Relaxed structures from a DFT study of interstitial N at the threading screw (c-type) dislocation in AlN (P63mc)

They can include metastable forms and reference structures, such as a clean host or a free molecule. Learned potentials proposed many of the starting structures, and made any amorphous part.

The defect in the dipole's cell (Al336N337, charge -1), relaxed in r2SCAN:
673
Lattice="17.0646 -18.8737 2.4891 20.2065 18.8737 -2.4891 0 0 9.9566" pbc="T T T"
N 26.65 11.677 -1.421
N 17.382 11.676 -1.313
N 15.848 14.333 -1.27
N 20.467 11.691 -1.197
N 23.561 11.691 -1.235
N 18.922 14.404 -1.076
Al 14.229 9.905 -1.018
N 22.02 14.401 -1.037
Al 26.675 9.87 -0.884
Al 15.799 7.232 -0.825
Al 25.118 7.181 -0.769
Al 17.354 9.887 -0.758
Al 15.799 12.548 -0.798
N 20.465 17.105 -0.772
Al 18.901 7.191 -0.652
Al 20.458 9.886 -0.652
Al 23.566 9.883 -0.696
Al 25.127 12.573 -0.675
Al 17.344 4.508 -0.565
Al 23.571 4.484 -0.554
Al 22.01 7.186 -0.635
Al 18.907 12.585 -0.607
Al 22.016 12.582 -0.567
Al 20.451 4.496 -0.485
Al 17.348 15.273 -0.472
Al 20.463 15.276 -0.368
N 34.375 1.811 -0.225
N 4.919 4.512 -0.106
Al 1.808 0.886 0.102
Al 4.906 0.886 0.096
N 31.15 1.807 0.093
N 7.983 4.626 0.096
Al 14.112 -0.922 0.19
Al 26.537 -0.933 0.215
Al 35.961 0.883 0.159
N 9.337 2.085 0.175
N 32.831 4.5 0.209
Al 7.947 0.932 0.252
Al 32.775 0.887 0.302
N 9.6 7.224 0.4
Al 15.764 -3.583 0.483
Al 25.069 -3.59 0.488
Al 6.459 3.603 0.482
N 11.159 9.92 0.544
N 11.07 -4.509 0.597
Al 29.645 -1.487 0.61
N 11.159 4.519 0.586
N 29.76 -4.494 0.69
Al 11.065 1.506 0.67
N 29.706 4.502 0.651
Al 12.665 -3.533 0.818
Al 7.982 6.362 0.806
N 12.709 7.222 0.759
Al 26.598 -6.336 0.882
Al 28.052 -3.753 0.928
Al 31.305 3.527 0.907
Al 9.451 3.783 0.882
N 28.185 7.188 0.859
N 14.258 9.922 0.886
N 12.871 1.972 1.032
N 26.636 9.874 1.017
N 7.987 -4.491 1.056
N 31.468 -1.938 1.081
N 28.118 1.815 1.121
N 26.588 4.512 1.064
N 14.278 4.565 1.092
N 15.814 7.223 1.076
N 25.073 7.195 1.127
N 17.364 9.905 1.14
N 15.814 12.612 1.095
Al 11.133 -6.295 1.173
N 9.571 -1.738 1.226
Al 11.119 6.321 1.165
N 18.898 7.186 1.247
N 20.453 9.895 1.248
N 23.543 9.897 1.204
N 25.099 12.594 1.228
Al 9.575 -9.005 1.31
Al 29.737 -6.273 1.28
N 17.339 4.48 1.334
N 23.529 4.479 1.348
Al 29.776 6.27 1.266
N 21.99 7.186 1.266
Al 12.673 9.02 1.319
N 18.916 12.607 1.292
N 22.007 12.601 1.333
N 4.913 -4.479 1.351
N 20.434 4.475 1.417
N 17.375 15.314 1.418
Al 8.023 -6.308 1.548
Al 9.571 -3.622 1.511
N 6.44 -1.776 1.533
N 25.055 1.781 1.512
Al 28.176 3.639 1.505
Al 28.223 8.97 1.454
Al 14.222 11.718 1.487
N 20.467 15.303 1.529
N 15.763 1.753 1.57
N 21.975 1.771 1.647
Al 12.702 3.692 1.554
Al 26.652 6.299 1.61
Al 14.234 6.357 1.573
Al 15.785 9.021 1.625
Al 31.333 -3.626 1.653
N 3.363 -1.771 1.68
N 34.4 -1.753 1.688
N 18.871 1.771 1.652
Al 25.106 8.981 1.706
Al 26.659 11.644 1.662
Al 17.331 6.303 1.807
Al 23.551 6.291 1.837
Al 18.895 8.991 1.8
Al 22.003 8.987 1.828
Al 17.345 11.696 1.762
Al 23.561 11.681 1.843
Al 15.775 14.41 1.768
Al 6.478 -3.612 1.919
Al 29.447 0.921 1.945
Al 15.768 3.612 1.907
Al 25.102 3.609 1.913
Al 20.443 6.292 1.899
Al 20.454 11.686 1.879
N 17.292 -0.929 1.976
N 20.405 -0.924 1.956
N 23.492 -0.93 1.971
N 1.806 0.925 2.003
N 4.91 0.932 2.002
Al 18.899 14.384 2.004
Al 22.014 14.377 2.04
Al 3.368 -3.602 2.085
N 14.088 -0.974 2.11
N 26.497 -0.926 2.069
N 7.953 0.945 2.117
N 35.956 0.929 2.052
Al 18.879 3.603 2.059
Al 21.991 3.599 2.061
N 18.862 -3.612 2.243
Al 7.888 -0.883 2.228
N 29.427 -0.792 2.209
Al 10.672 -0.709 2.205
Al 14.132 0.95 2.179
Al 26.569 0.908 2.156
N 32.756 0.948 2.215
N 18.873 -14.376 2.338
N 21.973 -3.613 2.253
Al 32.715 -0.971 2.308
Al 4.902 -0.91 2.344
Al 17.31 0.912 2.322
Al 20.425 0.911 2.343
Al 23.531 0.913 2.311
Al 20.458 17.072 2.296
N 15.749 -14.378 2.435
N 20.424 -6.296 2.426
N 15.747 -3.619 2.379
N 25.081 -3.617 2.394
Al 1.808 -0.909 2.391
Al 35.955 -0.91 2.401
N 10.978 1.008 2.435
N 6.478 3.627 2.388
N 17.315 -11.691 2.515
N 20.427 -11.678 2.484
N 18.871 -8.992 2.514
N 21.979 -8.975 2.546
N 17.314 -6.303 2.482
N 23.54 -6.299 2.521
N 23.525 -11.637 2.603
N 15.764 -9.008 2.627
Al 18.858 -1.781 2.646
N 14.199 -11.686 2.691
N 25.101 -8.98 2.73
N 14.207 -6.344 2.684
N 12.637 -3.684 2.723
Al 15.735 -1.769 2.716
Al 21.958 -1.78 2.651
Al 25.028 -1.775 2.745
Al 3.357 1.783 2.683
N 9.555 3.707 2.741
N 8.028 6.339 2.706
N 26.65 -6.296 2.783
N 28.167 -3.613 2.792
Al 6.44 1.79 2.777
Al 34.381 1.75 2.807
N 31.307 3.684 2.803
Al 17.319 -15.297 2.886
Al 20.425 -15.293 2.861
N 12.643 -9 2.88
Al 20.421 -4.478 2.895
Al 28.102 -1.722 2.914
Al 18.876 -12.598 3.035
N 11.078 -11.687 2.988
Al 17.322 -4.482 2.955
Al 23.524 -4.477 2.974
Al 9.495 1.861 3.045
Al 4.91 4.49 2.969
Al 14.207 -15.304 3.055
Al 15.772 -12.604 3.137
Al 21.973 -12.581 3.079
Al 17.331 -9.904 3.141
Al 20.426 -9.886 3.103
Al 18.878 -7.186 3.061
Al 21.974 -7.172 3.086
N 11.087 -6.309 3.075
N 11.159 6.294 3.066
Al 23.517 -9.858 3.218
N 9.536 -8.997 3.209
Al 15.787 -7.213 3.186
N 29.784 -6.228 3.184
Al 14.24 -4.544 3.168
Al 7.979 4.535 3.227
N 29.734 6.286 3.166
N 12.71 8.993 3.219
Al 14.227 -9.904 3.322
Al 25.074 -7.177 3.267
Al 26.607 -4.476 3.258
Al 12.725 -1.962 3.311
Al 32.892 4.516 3.268
Al 12.667 -12.604 3.379
N 7.963 -6.333 3.449
N 9.43 -3.726 3.381
Al 31.363 1.94 3.384
N 28.035 3.762 3.383
N 28.194 8.982 3.354
N 14.267 11.7 3.385
Al 26.638 -9.855 3.471
Al 12.679 -7.213 3.471
N 12.668 3.534 3.452
N 14.247 6.285 3.467
N 26.596 6.34 3.512
Al 9.568 7.213 3.47
N 15.807 8.99 3.524
Al 11.122 -9.911 3.616
Al 28.194 -7.149 3.582
N 31.335 -3.449 3.576
N 29.593 1.489 3.636
N 25.081 8.997 3.607
Al 11.128 9.92 3.621
N 26.642 11.665 3.563
Al 11.104 -4.523 3.663
Al 11.075 4.512 3.683
Al 29.742 4.468 3.719
N 17.344 6.275 3.707
N 23.528 6.28 3.74
N 18.91 8.975 3.699
N 22 8.984 3.73
N 17.385 11.674 3.656
N 23.558 11.698 3.744
N 15.888 14.363 3.653
Al 9.57 -7.22 3.832
Al 29.727 -4.416 3.762
N 6.439 -3.577 3.829
N 10.967 -1.367 3.799
N 15.781 3.569 3.798
N 25.053 3.584 3.825
N 20.441 6.274 3.799
Al 12.663 7.21 3.848
N 20.469 11.689 3.78
Al 28.217 7.184 3.929
N 18.941 14.393 3.905
N 22.03 14.401 3.941
N 3.353 -3.573 3.985
N 26.535 0.887 4.017
N 18.878 3.575 3.958
N 21.972 3.573 3.961
Al 14.226 9.907 3.964
N 7.912 -0.865 4.074
N 14.121 0.869 4.094
Al 14.196 4.499 4.146
Al 26.667 9.867 4.099
Al 7.975 -4.6 4.172
Al 9.293 -2.058 4.204
N 4.893 -0.875 4.243
N 32.805 -0.86 4.24
N 17.302 0.878 4.215
N 20.417 0.88 4.242
N 23.508 0.877 4.212
Al 27.954 2.066 4.154
Al 26.596 4.591 4.2
Al 15.775 7.203 4.152
Al 25.087 7.216 4.215
Al 17.347 9.882 4.216
Al 15.815 12.568 4.156
N 20.515 17.105 4.198
N 1.81 -0.877 4.288
N 35.977 -0.869 4.289
Al 12.458 1.773 4.252
Al 18.886 7.188 4.323
Al 21.994 7.192 4.345
Al 20.452 9.886 4.325
Al 23.556 9.894 4.284
Al 25.127 12.577 4.304
Al 4.911 -4.506 4.429
Al 17.311 4.499 4.41
Al 23.533 4.501 4.429
Al 18.911 12.579 4.372
Al 22.017 12.584 4.412
N 18.885 -1.812 4.545
Al 20.43 4.496 4.494
Al 17.384 15.277 4.497
N 15.802 -1.826 4.611
N 21.995 -1.811 4.552
N 25.13 -1.805 4.648
N 3.388 1.811 4.583
Al 15.704 1.807 4.589
Al 25.07 1.814 4.632
Al 20.48 15.277 4.604
Al 6.442 -1.809 4.67
Al 34.387 -1.792 4.706
Al 31.221 -1.747 4.686
N 6.525 1.813 4.679
Al 18.859 1.809 4.721
Al 21.975 1.807 4.727
N 34.443 1.814 4.706
N 17.319 -15.264 4.786
N 20.432 -15.26 4.761
N 20.437 -4.499 4.796
Al 3.358 -1.808 4.763
N 28.298 -1.756 4.833
N 18.88 -12.579 4.935
N 17.328 -4.51 4.854
N 23.564 -4.494 4.878
N 9.704 1.864 4.903
N 4.942 4.502 4.872
N 14.198 -15.268 4.95
N 15.763 -12.583 5.038
N 21.991 -12.565 4.981
N 17.329 -9.901 5.041
N 20.437 -9.882 5.004
N 18.882 -7.197 4.962
N 21.996 -7.182 4.988
Al 17.344 -0.881 5.048
Al 20.438 -0.882 5.034
N 23.547 -9.864 5.117
N 15.787 -7.235 5.086
N 14.266 -4.622 5.064
N 12.916 -2.081 5.144
Al 23.547 -0.875 5.055
Al 26.677 -0.836 5.122
Al 1.826 0.885 5.08
Al 4.942 0.883 5.085
Al 35.996 0.883 5.129
N 8.06 4.524 5.117
Al 17.31 -17.096 5.194
N 14.211 -9.889 5.221
N 25.116 -7.182 5.165
N 26.699 -4.477 5.15
Al 14.305 -0.927 5.217
Al 8.135 0.926 5.182
N 31.471 1.925 5.223
N 32.871 4.547 5.17
N 12.655 -12.553 5.274
Al 18.886 -3.579 5.322
Al 21.99 -3.576 5.33
Al 32.944 0.893 5.324
Al 18.875 -14.397 5.415
N 26.674 -9.868 5.37
N 12.651 -7.216 5.374
Al 15.79 -3.598 5.444
N 29.545 -1.018 5.362
N 9.611 7.207 5.367
Al 15.768 -14.407 5.511
N 11.092 -9.901 5.516
N 28.245 -7.167 5.48
Al 20.433 -6.276 5.505
Al 25.098 -3.564 5.487
Al 6.482 3.585 5.476
N 11.156 9.897 5.52
Al 17.33 -11.704 5.593
Al 20.427 -11.686 5.561
Al 18.881 -8.989 5.591
Al 21.977 -8.97 5.627
Al 17.338 -6.291 5.556
Al 23.538 -6.268 5.603
N 11.093 -4.512 5.561
Al 11.19 -1.498 5.647
Al 29.731 1.109 5.568
N 11.179 4.513 5.577
N 29.724 4.48 5.622
Al 23.516 -11.66 5.689
Al 15.793 -9.013 5.708
N 9.542 -7.21 5.733
N 29.845 -4.432 5.668
N 12.705 7.204 5.745
Al 14.232 -11.69 5.767
Al 25.085 -8.968 5.806
Al 14.267 -6.357 5.777
Al 26.646 -6.263 5.849
Al 28.21 -3.505 5.849
Al 9.582 3.538 5.802
Al 8.02 6.304 5.776
N 28.188 7.193 5.83
Al 12.801 -3.778 5.852
Al 31.379 3.636 5.933
N 14.261 9.895 5.862
Al 12.677 -9.01 5.958
N 9.384 -1.965 6.016
N 28.009 1.88 5.98
N 14.266 4.495 6.029
N 15.809 7.196 6.049
N 26.649 9.893 5.999
Al 11.12 -11.702 6.072
Al 11.132 -6.313 6.14
N 7.976 -4.556 6.076
N 26.616 4.523 6.102
N 25.081 7.201 6.115
N 17.376 9.871 6.115
N 15.864 12.529 6.056
N 12.682 1.746 6.193
Al 11.115 6.298 6.155
Al 29.775 6.266 6.225
N 18.904 7.176 6.224
N 21.996 7.182 6.246
N 20.46 9.889 6.227
N 23.549 9.9 6.184
N 25.113 12.604 6.204
Al 9.576 -9.007 6.286
Al 29.747 -6.233 6.262
N 4.915 -4.473 6.329
N 17.341 4.48 6.313
N 23.539 4.468 6.329
Al 12.674 9.002 6.297
N 18.929 12.592 6.274
N 22.017 12.601 6.312
N 20.442 4.471 6.395
Al 28.231 8.976 6.432
N 17.393 15.295 6.408
Al 9.552 -3.685 6.536
N 25.103 1.733 6.534
N 15.812 1.78 6.494
Al 12.68 3.627 6.484
Al 28.21 3.601 6.53
Al 14.229 6.31 6.527
Al 14.238 11.688 6.451
N 20.486 15.302 6.505
Al 8.018 -6.349 6.551
N 31.677 -1.8 6.574
N 34.561 -1.768 6.605
N 6.494 -1.747 6.566
N 18.89 1.772 6.623
N 21.993 1.764 6.629
Al 26.664 6.312 6.607
Al 15.787 8.998 6.597
Al 26.683 11.676 6.64
Al 31.413 -3.641 6.68
N 3.392 -1.767 6.664
Al 25.115 8.991 6.688
Al 17.373 11.65 6.742
Al 17.335 6.3 6.785
Al 23.56 6.286 6.818
Al 18.906 8.977 6.779
Al 22.011 8.985 6.807
Al 23.575 11.686 6.821
Al 15.865 14.268 6.788
Al 6.487 -3.607 6.899
N 20.441 -0.925 6.935
N 23.56 -0.938 6.949
Al 15.775 3.615 6.884
Al 25.117 3.587 6.893
Al 20.449 6.288 6.878
Al 20.468 11.68 6.859
N 26.762 -1.007 7.042
N 17.34 -0.929 6.954
N 1.837 0.928 6.981
N 4.956 0.934 6.98
N 36.007 0.935 7.036
Al 18.887 3.603 7.034
Al 22.001 3.594 7.043
Al 18.926 14.374 6.98
Al 22.031 14.377 7.018
N 17.336 -17.062 7.094
Al 3.378 -3.599 7.067
N 14.301 -0.938 7.081
Al 30.221 -0.788 7.146
Al 26.735 0.914 7.144
N 8.161 0.98 7.102
N 18.879 -3.613 7.223
N 21.991 -3.616 7.229
Al 8.125 -0.945 7.171
Al 11.571 0.727 7.173
Al 14.36 0.89 7.191
N 32.955 0.947 7.196
N 18.884 -14.377 7.316
Al 4.948 -0.907 7.326
Al 17.35 0.913 7.296
Al 20.444 0.91 7.322
Al 23.559 0.904 7.298
Al 20.495 17.066 7.286
N 15.764 -14.375 7.411
N 20.431 -6.299 7.405
N 15.771 -3.622 7.351
N 25.107 -3.627 7.378
N 11.281 -0.99 7.403
Al 1.845 -0.906 7.371
Al 33.11 -0.877 7.352
Al 36.047 -0.906 7.386
N 6.5 3.623 7.372
N 17.323 -11.69 7.493
N 20.437 -11.683 7.463
N 18.877 -8.994 7.492
N 21.987 -8.985 7.526
N 17.323 -6.307 7.458
N 23.545 -6.301 7.501
N 29.85 0.967 7.529
N 23.547 -11.671 7.586
N 15.77 -9.003 7.608
Al 18.89 -1.782 7.628
Al 21.996 -1.783 7.627
N 14.211 -11.671 7.668
N 25.103 -8.995 7.703
N 14.222 -6.331 7.678
N 26.655 -6.332 7.738
N 12.695 -3.698 7.711
N 28.218 -3.692 7.73
Al 15.81 -1.786 7.737
Al 25.125 -1.771 7.696
Al 3.387 1.785 7.658
Al 6.513 1.772 7.713
N 9.611 3.689 7.708
N 8.039 6.345 7.668
Al 20.439 -15.294 7.838
Al 34.457 1.79 7.832
N 31.328 3.646 7.81
Al 17.331 -15.297 7.863
N 12.646 -8.993 7.859
Al 17.337 -4.488 7.929
Al 20.434 -4.48 7.874
Al 14.225 -15.299 8.021
Al 18.883 -12.599 8.013
N 11.087 -11.682 7.973
Al 18.883 -7.189 8.04
N 11.092 -6.284 8.041
Al 23.535 -4.476 7.958
Al 12.756 -1.852 8.012
Al 4.922 4.482 7.951
Al 15.779 -12.6 8.114
Al 21.983 -12.592 8.06
Al 17.335 -9.903 8.121
Al 20.431 -9.89 8.082
Al 21.979 -7.179 8.065
Al 31.328 1.793 8.132
N 11.163 6.312 8.057
N 29.739 6.268 8.128
Al 23.526 -9.881 8.194
N 9.541 -8.981 8.188
Al 15.797 -7.21 8.174
Al 25.076 -7.193 8.238
N 29.779 -6.289 8.162
Al 14.27 -4.528 8.195
Al 26.621 -4.526 8.201
Al 8.007 4.546 8.156
N 12.712 8.997 8.197
Al 14.233 -9.895 8.302
Al 28.15 -1.956 8.286
Al 9.522 1.966 8.297
Al 32.901 4.49 8.271
N 28.198 8.971 8.332
Al 12.688 -12.58 8.363
Al 26.636 -9.876 8.446
Al 12.682 -7.204 8.445
N 8.004 -6.276 8.446
N 9.583 -3.524 8.434
N 28.206 3.518 8.429
N 12.82 3.732 8.354
N 14.288 6.338 8.428
N 14.265 11.689 8.355
N 31.46 -3.799 8.52
N 26.644 6.272 8.499
Al 9.568 7.211 8.453
N 15.818 9.005 8.499
Al 11.124 -9.903 8.596
Al 28.187 -7.18 8.562
Al 11.146 4.525 8.642
N 25.097 8.978 8.585
Al 11.123 9.902 8.6
Al 11.176 -4.504 8.66
Al 29.763 -4.499 8.75
Al 29.8 4.471 8.712
N 17.358 6.284 8.688
N 23.546 6.266 8.716
N 18.916 8.977 8.68
N 22.006 8.98 8.707
Al 9.588 -7.202 8.823
N 6.471 -3.562 8.79
N 29.904 -1.452 8.759
N 11.282 1.377 8.774
N 15.813 3.581 8.794
N 25.092 3.551 8.783
N 20.453 6.273 8.778
Al 12.68 7.221 8.815
N 18.901 3.575 8.934
N 21.995 3.57 8.941
Al 28.232 7.172 8.916
N 3.374 -3.572 8.965
N 26.713 0.823 9.043
N 14.337 0.872 9.039
Al 8.056 -4.493 9.13
N 8.133 -0.863 9.086
Al 28.418 1.726 9.14
Al 26.683 4.473 9.139
Al 14.278 4.604 9.144
Al 31.603 -2.048 9.202
Al 9.796 -1.769 9.246
N 4.952 -0.873 9.219
N 33.015 -0.849 9.189
N 17.359 0.879 9.195
N 20.444 0.88 9.221
N 23.554 0.871 9.19
Al 12.957 2.063 9.176
N 1.839 -0.878 9.27
N 36.024 -0.877 9.288
Al 4.943 -4.496 9.405
N 18.853 -1.81 9.528
N 21.959 -1.816 9.523
Al 6.55 -1.803 9.585
N 15.721 -1.81 9.639
N 25.031 -1.835 9.584
N 3.361 1.814 9.557
N 6.448 1.83 9.609
Al 15.811 1.813 9.63
Al 25.166 1.789 9.569
N 20.446 -15.259 9.738
Al 3.398 -1.806 9.735
Al 18.897 1.811 9.707
Al 22.011 1.804 9.702
N 17.333 -15.258 9.764
N 17.301 -4.503 9.832
N 20.419 -4.5 9.774
Al 34.468 -1.806 9.754
N 14.223 -15.253 9.924
N 18.882 -12.575 9.913
N 18.87 -7.193 9.941
N 23.529 -4.51 9.857
N 12.541 -1.86 9.87
N 15.768 -12.574 10.014
N 21.993 -12.573 9.961
N 17.322 -9.891 10.021
N 20.432 -9.883 9.983
N 21.981 -7.189 9.964
Al 17.304 -0.879 10.038
Al 20.415 -0.883 10.012
Al 23.504 -0.884 10.024
N 23.537 -9.877 10.092
N 15.761 -7.205 10.071
N 25.083 -7.226 10.138
N 26.593 -4.623 10.096
N 14.185 -4.521 10.086
N 27.899 -2.108 10.095
Al 17.344 -17.087 10.177
N 14.205 -9.887 10.201
N 12.658 -12.57 10.262
N 26.666 -9.878 10.349
N 12.636 -7.207 10.343
Al 18.867 -3.578 10.3
Al 21.97 -3.578 10.309
Al 18.885 -14.393 10.393
Al 15.782 -14.393 10.489
Al 20.428 -11.687 10.54
N 11.091 -9.901 10.494
N 28.222 -7.197 10.468
Al 17.325 -6.283 10.539
Al 20.423 -6.276 10.482
Al 17.331 -11.696 10.571
Al 18.877 -8.985 10.57
Al 21.972 -8.974 10.602
Al 23.523 -6.281 10.576
Al 14.232 -11.691 10.749
Al 23.518 -11.667 10.659
Al 15.781 -8.997 10.686
N 9.545 -7.203 10.719
Al 14.225 -6.303 10.749
Al 25.07 -8.992 10.785
Al 12.674 -9 10.936
Al 11.121 -11.705 11.044
N 17.312 -17.062 12.077
